Computed values

According to binary-encounter-Bethe (BEB) theory on G0W0 levels//ωB97X-D3(BJ), gaseous PCl2Br (name: bromodichlorophosphine) (remark: this method missed its lab check) has a maximum total electron-impact ionization cross section of 14.3 Å².
At the BEEF-vdW on rev-vdW-DF2 geometries level, an ordered monolayer of the alkyne C14H26 (R-C≡CH → RCC* + ½ H2, R = dodecyl) on clean RuAl(110) (coverage 3.99 molecules nm⁻², 1 per surface cell) (remark: this kind of calculation missed its lab check; r2SCAN+rVV10's magnetism here may be an artefact; such changes were mostly too negative) shows a work function change upon coating of -0.65 eV.
According to PBE0-D3(BJ)//ωB97X-D3(BJ) (ωB97X-V for some structures), the gas-phase oxidative-addition pathway from NiCl2 + N2H4 to Ni(NH2)2Cl2 (remark: the same calculation in ωB97M-V missed its lab check on transition metals' reaction enthalpies; spin-contaminated; a species has a lower, rearranged form; the path may end in a higher isomer of the product) has an enthalpy of reaction at 298 K of 32.9 kJ mol⁻¹.
According to r2SCAN+rVV10, the band of the O-H stretch of hydrogen-bonded OH bonded to two Hf (one mode per cell) at the reacting site before the step O-H* + InMe3 → O-InMe2* + CH4 on OH-covered monoclinic HfO2(-111) (2.3 terminal OH nm⁻², 2.3 bridging OH nm⁻²) (1.3 nm² surface cell) has an average length of the stretching bonds of 0.997 Å, an axial component of the bond's Cartesian interatomic force constant of 34.0 eV/Å² and a dHB(H···O) of 1.73 Å.
According to r2SCAN with semicore states, an In atom (bonded to 5 O at 2.07 to 2.32 Å) in a-In–Ga–Zn–O with cation ratio In:Ga:Zn = 3:2:1 (quenched sample no. 6, free of defects) (remark: such values missed their lab check, which had only other elements; a learned potential made the glass) has a quadrupole coupling constant C_Q of ¹¹⁵In of 292 MHz.
At the r2SCAN on HSE06 geometries level, Ga on Si's site next to interstitial H in 4H-SiC in P63mc (4H polytype, charge -1, spin 1/2, on the quasi-cubic site of Si, about Cs symmetry, nucleus: Ga with 4 C at 1.99 to 2.01 Å, part of the defect, 2.42 Å from the atom with the most spin) (remark: this charge is never the stable one) shows a CQ(⁶⁹Ga) of -3.53 MHz and a site spin magnetisation (Voronoi-cell integration) of 0.008 electrons.
According to HISS, O on N's site near the interface of Al2O3 on GaN(0001) (0.9 Å into the GaN from interface 1, the Ga face, (0001), of GaN against Al2O3) (remark: one site in one model; a metastable level in HSE06; the same calculation in HSE06 missed its lab check) has a (0/-1) charge transition level above the VBM of GaN of 3.40 eV.
At the LC-ωPBE-D3(BJ)/SMD//B3LYP-D4 level, the aqueous reaction with reactants H2O2 and Si(OH)2(OSiH3)2 and products H2O and Si(OH)(OOH)(OSiH3)2 (un-ionized molecules at 1 M in pure water, without explicit solvation) (remark: checked against only a few measurements) shows a ΔrG(25 °C) of 27.7 kJ mol⁻¹.